Computed values

| Crystal | Case | Theory | Remark | Result |
|---|---|---|---|---|
| an adlayer of NH2 on Ru/Si-terminated CsCl-type RuSi(110) | 0.97 nm² cell | rev-vdW-DF2 | the surface itself rearranges | work function (16.5 per nm²) 2.86 eV; mean Bader charge per adsorbate (16.5 per nm²) -0.64 e |
| Al0.67Sc0.33N:Ge with compensating cation vacancies, layered hexagonal with the layers fixed flat, cation-site fractions 12.5% Ge and 4.17% vacant | zero stress, one Al24Sc16Ge6N48 special quasirandom structure (SQS) | r²SCAN | not checked against measurements | energy relative to the wurtzite phase 122.2 meV per formula unit |
| a Ga dangling bond (backed by three N) near the interface of Si3N4 on the polar faces of Al0.25Ga0.75N | 0.6 Å into the Al0.25Ga0.75N from interface 1, the metal face, (0001), of Al0.25Ga0.75N against Si3N4 | HISS | one site in one model; a metastable level in HSE06; the defect moves or rebonds away from this site; the same calculation in HSE06 failed its lab check on Si and SiC | transition level above valence band of Al0.25Ga0.75N (0/-1) 2.92 eV |
| ligand exchange between [Sn(OH)6]²⁻ and H2O2 in water (yielding [Sn(HO2)(OH)5]²⁻ + H2O) | ligand, in any protonation state: peroxide | LC-ωPBE-D3(BJ)/SMD//B3LYP-D4 with no outer waters | not checked against measurements, and ωB97M-V/SMD's mean absolute error on binding constants is 8.1 log units | log10 of the equilibrium constant at 25 °C 2.1 |
| reduced-density amorphous InGaZnO4 (ρ = 5.24 g cm⁻³) | In atom (with a share of the trapped electrons; neighbours O at 2.16, 2.18, 2.20 and 2.29 Å; nearest metal Ga at 2.64 Å; 2.96 Å from the defect) at interstitial H (charge -1; as a hydroxyl; nearest metals Zn at 2.7 Å, In at 2.8 Å, Ga at 2.8 Å, In at 3.0 Å and Zn at 3.1 Å) | LAK on r2SCAN geometries | such values missed their lab check, which had only other elements; a learned potential made the glass; metals trap two of the electrons, and in HSE06 such forms are almost never as stable as charge +1; includes a lasting rearrangement of the glass | quadrupole coupling C_Q of ¹¹⁵In -286 MHz; field-gradient asymmetry η 0.23 |
| reaction Ta(N(CH3)2)2(NH2)* → Ta(N(CH3)2)(NH2)* + N(CH3)2* on N-terminated ε-TaN(10-11) | - | rev-vdW-DF2 | - | Ta-N distance in the transition state (breaking bond) 2.80 Å; magnitude of the transition state's imaginary frequency (rigid slab) 125 cm-1; net Bader charge on the adsorbate in the transition state 0.26 e; zero-point correction to the forward barrier -0.01 eV |
| magnesium aluminate spinel | Na at an interstitial site (Na_i) | r2SCAN with HSE06 band edges | a lower state may be missing | highest stable charge 1 e; lowest stable charge 0.00 e |
| NH3 adsorbed on bare monoclinic HfO2(-111) | coverage 0.76 per nm², intact | RPA@PBEsol//r2SCAN+rVV10 | not checked against measurements | adsorption energy (negative if bound) -1.33 eV |
| a-In–Ga–Zn–O with cation ratio In:Ga:Zn = 1:3:2 | O atom (bonded to 2 Ga and 1 Zn at 1.79 to 2.05 Å), quenched, defect-free, sample ID 1 | r²SCAN | such values missed their lab check; a learned potential made the glass; the sign means little, as η is near 1 | quadrupole coupling C_Q of ¹⁷O -5.31 MHz; field-gradient asymmetry η 0.97 |
| Σ37 (743)[-111] symmetric tilt grain boundary in CsCl-type RhAl | - | RPBE | not checked against measurements; the work of separation may be too high; may not be converged; may depend on the cell's size | work of separation 2.71 J/m² |
| rutile tin dioxide | Fe at an interstitial site (Fe_i), orientation-averaged, defect charge +3, spin moment 5 μB, neglecting scattering by free electrons and holes | PBEsol (partly with r2SCAN force constants) + T-matrix and Boltzmann transport | the same calculation in r2SCAN missed its lab check on dopants that give free carriers; the defect's scattering is probably a little low; leaves out scattering by the defect's spin or reorientation; rough, as an atom is too loosely held to be harmonic | lattice thermal conductivity at 300 K (1e17 defects/cm³) 38.3 W/(m K); lattice thermal conductivity at 300 K (1e18 defects/cm³) 37.9 W/(m K); lattice thermal conductivity at 300 K (1e19 defects/cm³) 34.8 W/(m K); lattice thermal conductivity at 300 K (1e20 defects/cm³) 22.2 W/(m K); lattice thermal conductivity at 300 K (1e21 defects/cm³) 8.97 W/(m K) |
| reaction Ir(Cp)* → Ir* + (Cp)* on Ir(211) | - | harmonic transition-state theory on rev-vdW-DF2 | this method missed its lab check on barriers; no saddle, and the path may rise further | log10 of the forward rate constant in s⁻¹ (200 °C) 6.9; log10 of the forward rate constant in s⁻¹ (300 °C) 8.0; log10 of the forward rate constant in s⁻¹ (400 °C) 8.7; log10 of the backward rate constant in s⁻¹ (300 °C, per site at unit coverages) 8.0 |
| AlMe3 adsorbed on bare bixbyite Y2O3(111) | coverage 0.52 per nm², intact | r2SCAN+rVV10 | - | net Bader charge on the adsorbate 0.01 e; vacuum level shift on adsorption 0.26 eV |
| SiO2 on Si3N4 | Si atom (bonded to 4 O at 1.58 to 1.62 Å; 4.8 Å into the amorphous SiO2 from the interface) in a stack | PBEsol ΔSCF on HSE06 geometries | atoms' shifts narrowly missed their lab check; one small model of the interface; the frozen core made Si's shifts 12% too large in test molecules; includes this model's interface dipole | core-level Si 2p binding-energy shift (relative to the mean line inside the amorphous Si3N4) 1.27 eV; initial-state part of the Si 2p shift (relative to the mean line inside the amorphous Si3N4) 0.21 eV; final-state (screening) part of the Si 2p shift (relative to the mean line inside the amorphous Si3N4) 1.06 eV |
| gaseous ZrH2F2 | name: difluorodihydridozirconium | ωB97M-V//ωB97X-D3(BJ) | - | change in the cation's energy on relaxing from the neutral's geometry (the cation is rearranged) -2.83 eV; change in the anion's energy on relaxing from the neutral's geometry -0.26 eV |
| cleavage of the SnF2–Br bond in gas-phase SnF2Br | - | CCSD(T)//ωB97X-D3(BJ) | not checked against measurements | bond dissociation energy at 0 K 0.99 eV |
| O3 adsorbed on GaN(0001) with OH on 3/4 of the top Ga atoms and H2O on the remaining 1/4 | not dissociated, surface concentration 0.95E14 cm-2 | HSE06-D3//r2SCAN+rVV10 | not checked against measurements; the slab has an unscreened polarization field; the surface is metastable, as it has a lower form | adsorption energy (negative if bound) -0.20 eV |
| CH2CHCCH on Co/Si-terminated CoSi2(110) | - | rev-vdW-DF2 | - | zero-point energy change on adsorption 0.07 eV; net Bader charge on the adsorbate -1.51 e; work function change on adsorption (one adsorbate per 1.21 nm²) -0.40 eV; highest harmonic wavenumber of the adsorbate 3102 cm-1 |
| bare β-Si3N4(10-10) | C atom (in CH3; bonded to 3 H, and to Si of the surface) of reacted AlMe2Cl (split into CH3Al (on N), CH3 (on Si) and Cl (on Si)), coverage 0.76 per nm² | HSE06 ΔSCF on r2SCAN+rVV10 geometries | its lab check passed, but had no case like this; other products may be lower | core-level C 1s binding energy (from the vacuum level of the adsorbate-free surface, calibrated to one measured line) 290.08 eV |
| a single Mo adatom on monolayer WSe2 | - | transition-state theory on PBEsol with r2SCAN+rVV10's prefactor | the same calculation in r2SCAN+rVV10 missed its lab check on barriers | rate per path of hopping in the easiest direction (25 °C) 7.7e+08 s⁻¹; rate per path of hopping in the easiest direction (100 °C) 3.5e+09 s⁻¹; rate per path of hopping in the easiest direction (250 °C) 2e+10 s⁻¹; rate per path of hopping in the easiest direction (400 °C) 5.1e+10 s⁻¹ |
| clean Mo(110) | 1,3-dimethylimidazol-2-ylidene adsorbed, surface cell area 1.12 nm², p = 10 Pa | transition-state theory on r2SCAN+rVV10 | - | log10 of the equilibrium fractional coverage by the intact molecule, ignoring reactions (250 °C) 0.0 |
| Pt(111) with 0.9 F per nm² on its terrace | etch step *PtF + *F → PtF2(g) (the Pt is an adatom, and takes F from the terrace), 1.07 nm² cell | r2SCAN+rVV10 | its electronic state is in doubt | Bader charge of the reacting F atom at the transition state -0.57 e |
| the reaction CH3CH2OH* → CH2CH2OH* + H* on Ni(111) | - | harmonic transition-state theory on RPBE//rev-vdW-DF2 | - | log10 of the forward rate constant in s⁻¹ (200 °C) 1.8; log10 of the forward rate constant in s⁻¹ (300 °C) 3.5; log10 of the forward rate constant in s⁻¹ (400 °C) 4.8; log10 of the backward rate constant in s⁻¹ (300 °C, per site at unit coverages) 7.8; log10 of the reaction probability per collision from the gas (300 °C) -13.8 |
| Ir ad-cluster of 2 atoms on Ru(0001) | lowest in energy among the heaped or upright isomers | r2SCAN+rVV10 | - | shortest Ir-Ir distance within the cluster 2.26 Å; shortest distance to a surface Ru atom 2.43 Å; net Bader charge on the cluster -0.35 e; net Hirshfeld spin moment on the cluster 1.6 μB; adhesion energy against the free cluster frozen in this shape (positive if bound) 5.75 eV |